First-principles data

Within DFT (PBEsol), Ge<sub>2</sub>Pt<sub>3</sub>Zn<sub>3</sub> in Pm is found to have a formation enthalpy of -0.34 eV atom⁻¹.
Al<sub>2</sub>B<sub>2</sub>N<sub>3</sub>P in Amm2 was studied in DFT (PBE), where its formation enthalpy equals -0.43 eV atom⁻¹.
Ca2GaSb in Amm2 was studied in PET-OMAD-S (machine-learned potential), where its formation enthalpy equals -0.74 eV atom⁻¹.
In experiments on Nb5Si3 (I4/mcm), the formation enthalpy is -451.9 kJ/mol, or -0.5855 eV/atom (tetragonal, 298 K). Within DFT (PBE), pentaniobium trisilicide in I4/mcm is found to have a formation enthalpy of -0.69 eV atom⁻¹.
AgCuIn<sub>2</sub>Ni<sub>4</sub> in Pm was studied in DFT (PBE), where its formation enthalpy equals 0.03 eV atom⁻¹.
Within DFT (PBEsol), Ta2MoCo9 in R3m is found to have a formation enthalpy of -0.22 eV atom⁻¹.
BaO<sub>6</sub>SrZr<sub>2</sub> in Imm2 was studied in MS2 (remark: doubtful: it includes the strain energy of another functional's geometry), where its formation enthalpy equals -3.46 eV atom⁻¹.
Within vdW-DF-cx, BaHf<sub>2</sub>O<sub>6</sub>Sr in P4/mmm (remark: doubtful: it includes the strain energy of another functional's geometry) is found to have a formation enthalpy of -3.67 eV atom⁻¹.
AlCTiW in P-6m2 (P-6m2-ordered, unlike-pair fraction 0%) was studied in DFT-LDA, where its formation enthalpy equals -0.42 eV atom⁻¹.
PtS<sub>4</sub>Ta in P2/m was studied in r2SCAN meta-GGA (remark: doubtful: it includes the strain energy of another functional's geometry), where its formation enthalpy equals -0.71 eV atom⁻¹.
InMn<sub>6</sub>Sn<sub>5</sub>Tm in P-6m2 was studied in DFT (PBE), where its formation enthalpy equals -0.09 eV atom⁻¹.
Within DFT (PBE), GeNi<sub>2</sub>Si in Pmm2 is found to have a formation enthalpy of -0.31 eV atom⁻¹.
Within DFT (PBE), Si<sub>6</sub>Ta<sub>3</sub>V<sub>7</sub> in P-62m is found to have a formation enthalpy of -0.58 eV atom⁻¹.
IrAgO3 in Fd-3m was studied in DFT (PBE) (remark: doubtful: it includes the strain energy of another functional's geometry), where its formation enthalpy equals -0.47 eV atom⁻¹.
Within vdW-DF-cx, CMoNZr in P3m1 is found to have a formation enthalpy of -0.70 eV atom⁻¹.
GeO<sub>6</sub>Zr<sub>2</sub> in Immm was studied in r2SCAN meta-GGA, where its formation enthalpy equals -2.74 eV atom⁻¹.
Within r2SCAN meta-GGA, Au<sub>2</sub>InSb<sub>3</sub> in Imm2 is found to have a formation enthalpy of -0.03 eV atom⁻¹.
Within DFT (PBEsol), AlB<sub>2</sub>N<sub>3</sub> in Cmc2<sub>1</sub> is found to have a formation enthalpy of -1.13 eV atom⁻¹.
Within DFT (PBE), In2PAs in Cm is found to have a formation enthalpy of -0.24 eV atom⁻¹.
Within PBE+U, AlGd<sub>3</sub>MnS<sub>7</sub> in P6<sub>3</sub> is found to have a formation enthalpy of -1.91 eV atom⁻¹.
Within SevenNet-0+D3(BJ) (machine-learned potential), NbO<sub>8</sub>Si<sub>2</sub>Y in I-4 is found to have a formation enthalpy of -2.91 eV atom⁻¹.
Within DFT (PBE), Co4GaBi in P-6m2 is found to have a formation enthalpy of 0.29 eV atom⁻¹.
Within r2SCAN meta-GGA, HgO<sub>7</sub>Zn<sub>6</sub> in C2/m (remark: doubtful: it includes the strain energy of another functional's geometry) is found to have a formation enthalpy of -1.30 eV atom⁻¹.
CdO<sub>6</sub>Ti<sub>2</sub>Zn in R3 was studied in MACE-MPA-0 (machine-learned potential), where its formation enthalpy equals -2.47 eV atom⁻¹.
C<sub>5</sub>NbTa<sub>4</sub> in C2/m was studied in DFT (PBEsol), where its formation enthalpy equals -0.67 eV atom⁻¹.
Al<sub>2</sub>O<sub>6</sub>SrZr in I-42m was studied in LAK (remark: doubtful: it includes the strain energy of another functional's geometry), where its formation enthalpy equals -3.33 eV atom⁻¹.
As<sub>3</sub>Fe<sub>4</sub>Li<sub>4</sub>P in Amm2 was studied in DFT (PBEsol), where its formation enthalpy equals -0.54 eV atom⁻¹.
Within DFT-LDA, Br<sub>3</sub>Cl<sub>3</sub>Ge<sub>2</sub>Rb<sub>2</sub> in P-4m2 (remark: doubtful: it includes the strain energy of another functional's geometry) is found to have a formation enthalpy of -1.41 eV atom⁻¹.
In experiments on AuZn (Pm-3m), the formation enthalpy is -46.1 kJ/mol (298 K). Within r2SCAN meta-GGA, CsCl-type AuZn is found to have a formation enthalpy of -0.22 eV atom⁻¹.
Within SevenNet-l3i5 (machine-learned potential), Al<sub>2</sub>CHf<sub>4</sub>N in P-3m1 is found to have a formation enthalpy of -0.92 eV atom⁻¹.
Within DFT (PBEsol), SeTe in P1 (P1-ordered, unlike-pair fraction 67%) is found to have a formation enthalpy of -0.01 eV atom⁻¹.
O<sub>5</sub>TaV in I4mm was studied in DFT (PBEsol), where its formation enthalpy equals -2.42 eV atom⁻¹.